First-principles data

Within DFT (r2SCAN), a Zn atom (bonded to 4 O; 3.52 Å from the defect) at an O vacancy holding two H (charge +2; as one H on metal and a hydroxyl; the missing O was bonded to 1 Ga and 3 Zn; nearest metals Ga at 1.7 Å, Zn at 2.1 Å, Zn at 2.3 Å, Zn at 2.9 Å and Ga at 3.4 Å) in amorphous Ga-Zn mixed oxide with a molar Ga-to-Zn ratio of 1:2 (remark: not checked against measurements; a learned potential made the glass; without the cell's charged background, about 0.2 eV higher per unit of positive charge; with the core hole its sign may differ) is found to have an initial-state Zn 1s binding-energy shift (relative to its element's mean in the defect-free film) of 0.00 eV and an initial-state Zn 1s binding-energy shift (relative to the same atom without the defect) of 0.04 eV.
A Zn atom (bonded to 4 O; 3.56 Å from the defect) at an O vacancy (charge +2; the missing O was bonded to 1 In and 3 Zn; nearest metals Zn at 2.0 Å, Zn at 2.2 Å, Zn at 2.5 Å, In at 2.6 Å and In at 3.3 Å) in amorphous In-Zn mixed oxide with a molar In-to-Zn ratio of 1:5 was studied in DFT (r2SCAN) (remark: not checked against measurements; a learned potential made the glass; without the cell's charged background, about 0.2 eV higher per unit of positive charge; with the core hole its sign may differ), where its initial-state Zn 1s binding-energy shift (relative to its element's mean in the defect-free film) equals 0.34 eV and its initial-state Zn 1s binding-energy shift (relative to the same atom without the defect) equals 0.13 eV.
A Zn atom (bonded to 4 O; 2.94 Å from the defect) at an O vacancy with one H 2.4 Å away (charge -1; as H on metal; the missing O was bonded to 1 In and 2 Zn; the metals nearest to the vacant site are Zn at 1.5 Å, Zn at 1.6 Å, In at 2.4 Å, Zn at 2.8 Å and Zn at 2.9 Å) in a-InGaZnO (In:Ga:Zn = 5:1:6) was studied in DFT (r2SCAN) (remark: not checked against measurements; a learned potential made the glass; it may ionize in a larger cell; metals trap two of the electrons, and in HSE06 such forms are almost never as stable as charge +1; without the cell's charged background, about 0.2 eV higher per unit of positive charge; with the core hole its sign may differ), where its initial-state Zn 1s binding-energy shift (relative to its element's mean in the defect-free film) equals 0.21 eV and its initial-state Zn 1s binding-energy shift (relative to the same atom without the defect) equals -0.06 eV.
Within DFT (r2SCAN), a Zn atom (bonded to 4 O; 3.49 Å from the defect) at interstitial H (charge -1; as H on metal; nearest metals Zn at 1.6 Å, Zn at 1.8 Å, Ga at 2.5 Å, Zn at 3.1 Å and In at 3.2 Å) in a-InGaZnO (In:Ga:Zn = 1:3:6) (remark: not checked against measurements; a learned potential made the glass; usually not the lowest form at this charge; without the cell's charged background, about 0.2 eV higher per unit of positive charge; with the core hole its sign may differ) is found to have an initial-state Zn 1s binding-energy shift (relative to its element's mean in the defect-free film) of -0.21 eV and an initial-state Zn 1s binding-energy shift (relative to the same atom without the defect) of 0.05 eV.
Within DFT (r2SCAN), a Zn atom (bonded to 4 O; 2.42 Å from the defect) at interstitial H (charge -1; as a hydroxyl; nearest metals Zn at 2.4 Å, Zn at 2.4 Å, Zn at 2.5 Å, Ga at 2.6 Å and Zn at 2.8 Å) in amorphous Ga-Zn mixed oxide with a molar Ga-to-Zn ratio of 1:5 (remark: not checked against measurements; a learned potential made the glass; metals trap two of the electrons, and in HSE06 such forms are almost never as stable as charge +1; without the cell's charged background, about 0.2 eV higher per unit of positive charge; with the core hole its sign may differ) is found to have an initial-state Zn 1s binding-energy shift (relative to its element's mean in the defect-free film) of 0.12 eV and an initial-state Zn 1s binding-energy shift (relative to the same atom without the defect) of -0.32 eV.
A Zn atom (with a share of the trapped electrons; neighbours O at 1.92 and 1.94 Å; nearest metal In at 2.69 Å; 1.75 Å from the defect) at an O vacancy (charge 0; the missing O was bonded to 1 In and 3 Zn; nearest metals Zn at 1.7 Å, In at 2.4 Å, Zn at 2.4 Å, Zn at 2.7 Å and Zn at 3.0 Å) in amorphous In-Zn mixed oxide with a molar In-to-Zn ratio of 1:2 was studied in DFT (r2SCAN) (remark: not checked against measurements; a learned potential made the glass; with the core hole its sign may differ), where its initial-state Zn 1s binding-energy shift (relative to its element's mean in the defect-free film) equals 1.06 eV and its initial-state Zn 1s binding-energy shift (relative to the same atom without the defect) equals 0.98 eV.